PBEsol (partly with r2SCAN force constants) + T-matrix gives Ni on C's site in 4H-SiC (P63mc) (4H polytype, quasi-cubic (k) C site, neutral) (remark: not checked against measurements; from a small supercell, whose images affect the defect strongly) a lowest resonant phonon-scattering frequency (sharp or broad, from the scattering phase shifts) of 3.6 THz.